## GaRh6Sc5 (space group Immm), (001)-oriented surface, t_film = 13.3 Å
hybrid DFT (HSE06) results
density of states within about 0.2 eV of the Fermi level: 0.439 states/eV per atom